Computed values

isolated slab of 6 cation layers cleaved from bulk rutile SnO2 (P42/mnm) along the (100) plane, in-plane lattice relaxed, with areas as cut, bare / r²SCAN+rVV10 (remark: not checked against measurements) / effective coordination number in cation layer 1 from the surface, averaged over both faces 4.9 / effective coordination number in cation layer 2 from the surface, averaged over both faces 6.0 / effective coordination number in cation layer 3 from the surface, averaged over both faces 6.0
Ga (space group Cmcm), r2SCAN structure, axes a < c < b / HSE06 hybrid DFT (remark: the lattice has imaginary phonons at 295 K in one or more functionals) / specific Sharvin conductance, (111) plane 1.09 ×10¹⁵ S/m²
polar orthorhombic (Pca21) ZrO2 with Sr on 9.38% of the cation sites and compensating vacancies on 4.69% of the O sites, stress-free, one quasi-random Zr29Sr3O61 cell / r²SCAN+rVV10 / mean BEC of Sr 2.61 e / mean BEC of Zr 5.30 e / mean BEC of O -2.65 e
N dopant at the O site of amorphous In-Ga-O with cation ratio In:Ga = 3:1, at an O site originally bonded to Ga at 1.84 Å, Ga at 1.98 Å, In at 2.24 Å, In at 2.43 Å, Fermi level at the conduction band minimum, against ½N2 and ½O2 / r2SCAN meta-GGA (remark: a learned potential made the glass; not checked against measurements, and a related check on crystals missed; a single hole may be bound too weakly; one site in one model) / charged-state formation energy (q = 0) 4.59 eV
reaction Ru(EtCp)(dmpd)* + H* → Ru(EtCp)* + Hdmpd* on Ru(0001) precovered with 5.0 H per nm², 1.59 nm² cell, Hdmpd: 2,4-dimethyl-1,3-pentadiene, dmpd: 2,4-dimethylpentadienyl / RPBE//rev-vdW-DF2 (remark: the barrier may be too high, as the path starts above the reactants' lowest state; the search may have missed a lower arrangement of the layer; the barrier may be too low, as DFT didn't follow the whole path; DFT didn't follow the whole path) / E_act vs. separately adsorbed reactants 1.65 eV
4H-SiC (space group P63mc), defect pair of a F interstitial and a B atom occupying a C lattice site, 4H polytype, charge 0, Cs symmetry, local vibrational mode: the 2nd highest of 2, in a phonon gap / HSE06 at r²SCAN's lattice (remark: its lab check passed, but had no case like this) / ω_harm 691 1/cm
Rh(111) surface reaction between an adsorbed hfac ligand and CH3OH* that produces H(hfac)* and CH3O*, Hhfac: hexafluoroacetylacetone (enol), hfac: hexafluoroacetylacetonate / harmonic transition-state theory on RPBE//rev-vdW-DF2 (remark: no saddle was found on the path) / log10 of the reverse reaction rate per site in s⁻¹ at unit coverages and 300 °C 11.0
calcium-doped ZrO2 in the polar Pca2_1 phase, Ca on 3.12% of cation sites with compensating V_O on 1.56% of O sites, (111) film at +2% biaxial strain, one quasi-random Zr31CaO63 cell, uniform polarization reversal with the polar and spacer layers swapping roles / r²SCAN+rVV10 / saddle-point volume per cation site 34.62 Å3 / calculated VBM–CBM gap (at the transition state) 4.18 eV